Pd2CuSn in P4/mmm, at 6 GPa
functional: PBEsol
lowest zone-centre optic mode frequency (negative when imaginary): 112.0 cm⁻¹

Ni4Ta3 in I4/mmm, No. 139
functional: MACE-MPA-0 (machine-learned potential)
lowest zone-centre optic mode frequency (negative when imaginary): 71.74 cm⁻¹

RaSrSTe in R3m
functional: PET-MAD-S 1.6+D3(BJ) (machine-learned potential)
lowest zone-centre optic mode frequency (negative when imaginary): 62.28 cm⁻¹

Mn2LaBaS5 in P4/mmm, No. 123
functional: PBEsol
lowest zone-centre optic mode frequency (negative when imaginary): 46.01 cm⁻¹

Y4SeS4 in C2/m
functional: PET-MAD-S 1.6 (machine-learned potential)
lowest zone-centre optic mode frequency (negative when imaginary): 81.92 cm⁻¹

C7H12Cl6N6O6 in C2, No. 5
functional: HSE06+D3(BJ)
lowest zone-centre optic mode frequency (negative when imaginary): 38.48 cm⁻¹

TiMg6O8 in Fm-3m, No. 225, [001] axis strained by +2%, remaining dimensions unchanged
functional: HSE06
lowest zone-centre optic mode frequency (negative when imaginary): 177.8 cm⁻¹

Co4Hf5Ge in P4/mmm, No. 123
functional: PET-OMat-S (machine-learned potential)
lowest zone-centre optic mode frequency (negative when imaginary): 23.35 cm⁻¹

Sc2Ge2O7 in P43212
functional: r2SCAN
lowest zone-centre optic mode frequency (negative when imaginary): 88.77 cm⁻¹
average electronic part of the relative permittivity: 3.884
n_avg (long-wavelength limit, mean over directions): 1.971
Δn (ne − no): -0.022
expt.: Sc2Ge2O7 (C2/m): refractive index 1.847

MgInMnCl6 in P312
functional: MACE-MPA-0 (machine-learned potential)
lowest zone-centre optic mode frequency (negative when imaginary): 65.42 cm⁻¹

PbGe11 in C222, No. 21
functional: SevenNet-0 (machine-learned potential)
lowest zone-centre optic mode frequency (negative when imaginary): 36.67 cm⁻¹

ordered Sn0.1Ge0.3Si0.6 in Imm2, No. 44
functional: PBEsol
lowest zone-centre optic mode frequency (negative when imaginary): 51.75 cm⁻¹